Simulation summary

[r2SCAN] hexagonal La2O3 [P-3m1], Cl on O's site, on the 1a site with 6 La + 6 O neighbours at a mean 2.94 Å: r_min(Cl–La), charge state q = +1 = 2.92 Å, Cl off-site displacement, q = +1 = 0.00 Å